orthorhombic La₂Zn₂Sn in Immm, orthorhombic was studied in BEEF-vdW, where its volume equals 26.4 Å³/atom.
Within r2SCAN, orthorhombic GaIn₄P₂As₃ in Imm2, orthorhombic is found to have an energy of formation of -0.38 eV/atom.
Within PET-OMAD-S (machine-learned potential), tetragonal ReAlPb in P4/nmm, tetragonal is found to have a lowest optical phonon at the zone centre (negative if imaginary) of 43.74 cm⁻¹.
Within r2SCAN, trigonal TaPd₂P₂ in P3̄m1, trigonal (constrained to the ZrPd₂P₂ lattice) is found to have a density of states within about 0.2 eV of the Fermi level of 0.495 states/eV per atom, a Drude plasma energy (mean over directions) of 4.761 eV, a Drude plasma energy (in the basal plane) of 4.606 eV, a Drude plasma energy (along c) of 5.056 eV, a resistivity times mean free path, ρλ (mean over directions) of 12.43 10⁻¹⁶ Ω m² and a resistivity times mean free path, ρλ (in the basal plane) of 13.05 10⁻¹⁶ Ω m².